First-principles data

## 1T-HfSe2 (space group P-3m1), sheet, 2 layers
HSE06 results
CBM depth below vacuum: 4.85 eV